Simulation summary

Ru7Rh2Pt (space group P-6m2), Ag_Ru defect (site 3 of 4), with 14.3% silver; DFT-LDA; N(E) within ~0.4 eV of E_F: 1.034 states/eV per atom
La2Pd4Ga3Al (space group C222); r²SCAN; N(E) within ~0.4 eV of E_F: 0.622 states/eV per atom
Cu2O3 (space group Cmmm), neutral Cu vacancy (site 2 of 3), 30-atom cell; r²SCAN; N(E) within ~0.4 eV of E_F: 0.372 states/eV per atom; spin polarization P close to the Fermi level: -8.58 %; M_tot per cell: 9.07 Bohr magnetons; largest on-site spin moment: 0.726 Bohr magnetons
Y4Ni3Ga (space group Pmm2); GGA-PBEsol; N(E) within ~0.4 eV of E_F: 0.794 states/eV per atom
Ti5Si3N (space group P63/mcm); HSE; N(E) within ~0.4 eV of E_F: 0.368 states/eV per atom
Sr5InGe2 (space group Fmmm), Pb substituting for In, 1 in 4; HSE; N(E) within ~0.4 eV of E_F: 0.553 states/eV per atom
Ta2PdC (space group R-3m); HSE; N(E) within ~0.4 eV of E_F: 0.463 states/eV per atom
NbNiSn (space group P63/mmc), neutral Sn-on-Nb antisite, 36-atom cell; HSE; N(E) within ~0.4 eV of E_F: 0.413 states/eV per atom